Computed values

With DFT-HSE06, we obtain for orthorhombic Al2Sn2S5 (space group Pna21, #33) an ε_∞ of 6.57, a refractive index n of 2.56, a birefringence Δn of 0.139, a sub-gap reflectivity R of 0.192 and an electronic part of the polarisability (α_el) of 33.8 Å³ per formula unit. With DFT-r2SCAN, we obtain for orthorhombic Li2SnTeO6 (space group Pnn2, #34) an ε_∞ of 3.52, an ε_0 − ε_∞ of 9.53, a refractive index n of 1.88, a birefringence Δn of 0.123, a sub-gap reflectivity R of 0.093 and an electronic part of the polarisability (α_el) of 11.9 Å³ per formula unit. With DFT-HSE06, we obtain for Mg2MnTaO6 (space group P1) an ε_∞ of 4.29, a refractive index n of 2.07, a birefringence Δn of 0.132, a sub-gap reflectivity R of 0.122 and an electronic part of the polarisability (α_el) of 13.3 Å³ per formula unit. Calculations on double perovskite Ba2NdNbO6 with DFT-r2SCAN yield an ε_∞ of 4.50, an ε_0 − ε_∞ of 42.1, a refractive index n of 2.12, a birefringence Δn of 0.019, a sub-gap reflectivity R of 0.129 and an electronic part of the polarisability (α_el) of 20.4 Å³ per formula unit. Calculations on SrVO3 (space group P4/mbm) with DFT-HSE06 yield an ε_∞ of 5.79, a refractive index n of 2.41, a birefringence Δn of 0.081, a sub-gap reflectivity R of 0.171 and an electronic part of the polarisability (α_el) of 8.44 Å³ per formula unit. With DFT-HSE06, we obtain for monoclinic BaMnGaF7 (space group C2/c, #15) an ε_∞ of 2.31, a refractive index n of 1.52, a birefringence Δn of 0.007, a sub-gap reflectivity R of 0.042 and an electronic part of the polarisability (α_el) of 9.65 Å³ per formula unit. Calculations on AgInGa4Te8 (space group C2) with r²SCAN and r²SCAN+rVV10 yield an ε_∞ of 9.65, an ε_0 − ε_∞ of 2.82, a refractive index n of 3.11, a birefringence Δn of 0.044, a sub-gap reflectivity R of 0.263 and an electronic part of the polarisability (α_el) of 78.4 Å³ per formula unit. Calculations on monoclinic C4H8N2O6U (space group C2/c, #15) with DFT-HSE06 yield an ε_∞ of 2.84, a refractive index n of 1.69, a birefringence Δn of 0.216, a sub-gap reflectivity R of 0.065 and an electronic part of the polarisability (α_el) of 18.5 Å³ per formula unit. With DFT-HSE06, we obtain for trigonal Ba6Y2PtRu3O18 (space group P3m1, #156) an ε_∞ of 5.14, a refractive index n of 2.27, a birefringence Δn of 0.329, a sub-gap reflectivity R of 0.150 and an electronic part of the polarisability (α_el) of 61.0 Å³ per formula unit. With DFT-HSE06, we obtain for tetragonal HfTaVO6 (space group P42nm, #102) an ε_∞ of 4.67, a refractive index n of 2.16, a birefringence Δn of 0.093, a sub-gap reflectivity R of 0.135 and an electronic part of the polarisability (α_el) of 13.7 Å³ per formula unit. Calculations on orthorhombic MgZnRhO4 (space group Imma, #74) with DFT-HSE06 yield an ε_∞ of 5.22, a refractive index n of 2.28, a birefringence Δn of 0.359, a sub-gap reflectivity R of 0.153 and an electronic part of the polarisability (α_el) of 10.5 Å³ per formula unit. Calculations on monoclinic Ca2Ta2O7 (space group C2/m, #12) with DFT-HSE06 yield an ε_∞ of 3.05, a refractive index n of 1.75, a birefringence Δn of 0.076, a sub-gap reflectivity R of 0.074 and an electronic part of the polarisability (α_el) of 17.1 Å³ per formula unit. With DFT-r2SCAN, we obtain for tetragonal KBS2O8 (space group P4/ncc, #130) an ε_∞ of 2.37, an ε_0 − ε_∞ of 2.71, a refractive index n of 1.54, a birefringence Δn of 0.026, a sub-gap reflectivity R of 0.045 and an electronic part of the polarisability (α_el) of 11.3 Å³ per formula unit. With DFT-r2SCAN, we obtain for SrTa2V2O11 (space group Cm) (remark: has imaginary modes) an ε_∞ of 4.17, a refractive index n of 2.04, a birefringence Δn of 0.137, a sub-gap reflectivity R of 0.117, an electronic part of the polarisability (α_el) of 29.1 Å³ per formula unit and a highest polar longitudinal optical phonon frequency of 1045 cm^-1. With DFT-r2SCAN, we obtain for orthorhombic Mg3HgO4 (space group Cmmm, #65) an ε_∞ of 4.16, an ε_0 − ε_∞ of 15.7, a refractive index n of 2.04, a birefringence Δn of 0.040, a sub-gap reflectivity R of 0.117 and an electronic part of the polarisability (α_el) of 10.5 Å³ per formula unit. With DFT-r2SCAN, we obtain for cubic Sr2HfTiO6 (space group Fm-3m, #225) (remark: has imaginary modes) an ε_∞ of 4.73, a refractive index n of 2.17, a birefringence Δn of 0.000, a sub-gap reflectivity R of 0.137, an electronic part of the polarisability (α_el) of 17.1 Å³ per formula unit and a highest polar longitudinal optical phonon frequency of 770 cm^-1. With DFT-HSE06, we obtain for hexagonal BaMgSiO4 (space group P63, #173) an ε_∞ of 2.71, a refractive index n of 1.65, a birefringence Δn of 0.001, a sub-gap reflectivity R of 0.060 and an electronic part of the polarisability (α_el) of 9.13 Å³ per formula unit. Calculations on monoclinic Mn3(AsO4)2 (space group P21/c, #14) with DFT-HSE06 yield an ε_∞ of 3.19, a refractive index n of 1.79, a birefringence Δn of 0.038, a sub-gap reflectivity R of 0.080 and an electronic part of the polarisability (α_el) of 17.1 Å³ per formula unit. Calculations on tetragonal Th2N2Te (space group I4/mmm, #139) with DFT-r2SCAN yield an ε_∞ of 8.49, an ε_0 − ε_∞ of 23.5, a refractive index n of 2.91, a birefringence Δn of 0.217, a sub-gap reflectivity R of 0.239 and an electronic part of the polarisability (α_el) of 18.9 Å³ per formula unit. When Cu2V2O7 (β, C2/c) is measured, the refractive index is 2.055 (at 589 nm). With DFT-HSE06, we obtain for orthorhombic Cu2V2O7 (space group Fdd2, #43) an ε_∞ of 4.29, a refractive index n of 2.07, a birefringence Δn of 0.130, a sub-gap reflectivity R of 0.122 and an electronic part of the polarisability (α_el) of 17.5 Å³ per formula unit. With DFT-HSE06, we obtain for tetragonal Ba3ZnON2 (space group P4/mmm, #123) an ε_∞ of 5.11, a refractive index n of 2.26, a birefringence Δn of 0.327, a sub-gap reflectivity R of 0.149 and an electronic part of the polarisability (α_el) of 21.3 Å³ per formula unit. With r²SCAN and r²SCAN+rVV10, we obtain for AgMg2AlTe4 (space group I-42m) an ε_∞ of 6.07, an ε_0 − ε_∞ of 2.02, a refractive index n of 2.46, a birefringence Δn of 0.050, a sub-gap reflectivity R of 0.178 and an electronic part of the polarisability (α_el) of 38.1 Å³ per formula unit. With r²SCAN and r²SCAN+rVV10, we obtain for triclinic C10H26O6P2Sn (space group P-1, #2) an ε_∞ of 2.49, an ε_0 − ε_∞ of 1.14, a refractive index n of 1.58, a birefringence Δn of 0.047, a sub-gap reflectivity R of 0.050 and an electronic part of the polarisability (α_el) of 32.1 Å³ per formula unit. With DFT-r2SCAN, we obtain for trigonal LaGaTeO6 (space group P-31c, #163) an ε_∞ of 3.66, an ε_0 − ε_∞ of 10.7, a refractive index n of 1.91, a birefringence Δn of 0.042, a sub-gap reflectivity R of 0.098 and an electronic part of the polarisability (α_el) of 13.5 Å³ per formula unit.